Computed values

GGA-PBEsol gives a (100)-oriented surface of tetragonal gallium(III) antimonide (GaSb) (I-4m2) (13.6 Å slab) a surface energy of 0.51 J/m².

GGA-PBEsol gives a neutral Ge vacancy in HfGe (Fm-3m) (32-atom cell) a density of states within about 0.4 eV of the Fermi level of 0.310 states/eV per atom.

r²SCAN gives a (010)-oriented surface of orthorhombic PbSnS2 (Pmmn) (5.8 Å slab) an electron affinity of 2.77 eV.

GGA-PBEsol predicts that the (100) surface of Pd2SeS3 (P21) (5.8 Å film) has an ionization potential of 5.35 eV.

PET-MAD-S 1.6 (machine-learned potential) predicts that a sheet of Nb3WTe8 (remark: doubtful: the cell and its end members may not have kept one structure) has an energy of mixing from WTe2 and NbTe2 as such sheets of -5.583 meV/atom.

GGA-PBEsol gives rhombohedral SrAuAg2 (R3m) a volume of 23.8 Å³ per atom.

GGA-PBEsol predicts that a neutral He_{i} center in monoclinic HfVSi2O7 (C2) (vs. pure elements, 33 atoms/cell) has a formation energy of 0.62 eV.

GGA-PBEsol gives the (110) surface of Hf2Pd2Au (Cmcm) (9.3 Å film) a surface energy of 1.93 J/m².

SevenNet-0 (machine-learned potential) gives a Bi_{Sb} center in trigonal Pd6SiSb2 (P31m) (1 in every 12 substituted) a substitution energy of 0.59 eV.

r²SCAN predicts that orthorhombic molybdenum diphosphide (MoP2) (Cmc21) has a density of states within about 0.4 eV of the Fermi level of 0.167 states/eV per atom.

PET-OMAD-S (machine-learned potential) predicts that rhombohedral La2Y3 (R-3m) has a formation energy of 0.07 eV per atom.

r²SCAN+SOC predicts that a (001)-oriented surface of orthorhombic ordered Si0.5Sn0.5 (Fmmm) (H-passivated thin film, t = 16.4 Å) has a density of states within about 0.2 eV of the Fermi level of 0.030 states/eV per atom.

HSEsol gives a (11-20)-oriented surface of trigonal Pb2CdSTe2 (P-3m1) (4.3 Å slab) an ionization potential of 5.42 eV.

GGA-PBEsol predicts that a neutral V_{Pt} center (site 2 of 4) in tetragonal Ta2Pt9In (P4/mmm) (cell size N_atoms = 24) has a density of states within about 0.4 eV of the Fermi level of 0.556 states/eV per atom.

GGA-PBEsol predicts that the (101) surface of V3Cr2Ru (P4/mmm) (8.3 Å film) has a surface energy of 3.48 J/m².

r²SCAN predicts that a neutral Te vacancy (site 4 of 5) in MgCd5STe5 (P3m1) (36-atom cell) has a mean outward shift of the defect site's first shell of neighbours of -0.606 Å and a largest shift of a host atom of 1.026 Å.